[HSE06 ΔSCF] amorphous InGaZnO4 capped with amorphous SiO2 (model no. 2), In atom (bonded to 5 O at 2.06 to 2.27 Å and 1 F at 2.37 Å; bonded to the added F; 2.6 Å into the amorphous InGaZnO4 from the interface) at an O vacancy with added F (charge +1; 1.9 Å into the amorphous InGaZnO4 from the interface) in a stack (remark: atoms' shifts narrowly missed their lab check; one small model of the interface): In 3d core-level shift relative to the same atom in the defect-free structure = 0.31 eV
[HSE06 ΔSCF on r2SCAN geometries] amorphous In-Ga-Zn-O (In:Ga:Zn = 3:1:1), In atom (with a share of the trapped electrons; neighbours O at 2.03, 2.10, 2.26 and 2.52 Å; nearest metal In at 2.85 Å; 1.89 Å from the defect) at an O vacancy (charge 0; the missing O was bonded to 4 In; nearest metals In at 1.8 Å, In at 1.9 Å, In at 2.3 Å, In at 2.8 Å and Zn at 3.8 Å) (remark: not checked against measurements; a learned potential made the glass; the structure isn't a minimum in HSE06; includes a lasting rearrangement of the glass): In 3d BE shift vs. mean In BE of the defect-free film = -0.21 eV
[HSE06 ΔSCF on r2SCAN geometries] indium gallium oxide (amorphous, 3 In per 1 Ga), In atom (with a share of the trapped electrons; neighbours O at 2.13, 2.14 and 2.24 Å; nearest metal In at 2.78 Å; 1.3 Å from the defect) at an O vacancy with one H 2.3 Å away (charge -1; as H on metal; the missing O was bonded to 3 In; the metals nearest to the vacant site are In at 1.3 Å, In at 2.0 Å, In at 2.5 Å, In at 3.7 Å and In at 3.8 Å) (remark: not checked against measurements; a learned potential made the glass; the structure isn't a minimum in HSE06; it may ionize in a larger cell; metals trap two of the electrons, and in HSE06 such forms are almost never as stable as charge +1; without the cell's charged background, about 0.2 eV higher per unit of positive charge): In 3d BE shift vs. mean In BE of the defect-free film = -0.30 eV
[r2SCAN ΔSCF] indium gallium oxide (amorphous, 2 In per 1 Ga), In atom (neighbours O at 2.09, 2.09, 2.28, 2.31 and 2.40 Å; H at 1.89 Å; nearest metal Ga at 2.99 Å; 1.89 Å from the defect) at interstitial H (charge -1; as H on metal; nearest metals In at 1.9 Å, In at 2.0 Å, In at 2.3 Å, Ga at 3.2 Å and In at 3.3 Å) (remark: not checked against measurements; a learned potential made the glass; usually not the lowest form at this charge; without the cell's charged background, about 0.2 eV higher per unit of positive charge): In 3d BE shift vs. mean In BE of the defect-free film = 0.02 eV
[LAK ΔSCF on r2SCAN geometries] indium zinc oxide (amorphous, 5 In per 1 Zn), In atom (with a share of the trapped electrons; neighbours O at 2.06, 2.11, 2.20 and 2.21 Å; nearest metal Zn at 3.06 Å; 2.06 Å from the defect) at an O vacancy (charge 0; the missing O was bonded to 3 In and 1 Zn; nearest metals In at 2.1 Å, Zn at 2.1 Å, In at 2.1 Å, In at 2.4 Å and In at 3.8 Å) (remark: not checked against measurements; a learned potential made the glass; it may ionize in a larger cell): In 3d BE shift vs. mean In BE of the defect-free film = -0.54 eV
[HSE06 ΔSCF on r2SCAN geometries] amorphous In-Ga-Zn-O (In:Ga:Zn = 2:3:1), In atom (with a share of the trapped electrons; neighbours O at 2.09, 2.13, 2.15 and 2.62 Å; nearest metal In at 2.88 Å; 3.48 Å from the defect) at interstitial H (charge -1; as a hydroxyl; nearest metals Ga at 2.5 Å, In at 2.6 Å, In at 2.7 Å, In at 3.0 Å and In at 3.2 Å) (remark: not checked against measurements; a learned potential made the glass; it may ionize in a larger cell; metals trap two of the electrons, and in HSE06 such forms are almost never as stable as charge +1; without the cell's charged background, about 0.2 eV higher per unit of positive charge): In 3d BE shift vs. mean In BE of the defect-free film = -0.62 eV